{"compound": "LaIrCoP₂", "space_group": "I4̄m2", "system": "neutral Ir_La, 25-atom cell", "method": "vdW-DF", "N(E) within ~0.4 eV of EF [states/eV per atom]": 0.623}